First-principles data

compound & symmetry & theory & result \\
\hline
La2TaON3 & Immm, no. 71 & r2SCAN + SOC & r²SCAN energy gap with spin-orbit interaction 0.62 eV \\
CsCuAl2Br8 & P-3, no. 147 & r2SCAN+rVV10 & formation energy -1.27 eV per atom \\